Computed values

ordered Ba₀.₅Sr₀.₅ (space group Pm-3m); PBEsol; volume 55.0 Å³ per atom
W (tungsten), (111) surface plane, film thickness 4.6 Å; PBEsol; mean distance to the nearest neighbour 2.482 Å; distance between the film's outermost nuclei 3.132 Å; shortest distance between two atoms 2.425 Å